First-principles data

compound	space group	functional	remark	ΔE<sub>mix</sub> vs. R-3m GaGeSe and R-3m AlGeSe [meV/atom]
Ga<sub>3</sub>AlGe<sub>4</sub>Se<sub>4</sub>	No. 6	HSE06+D3(BJ)	doubtful: it includes the strain energy of another functional's geometry	-1.576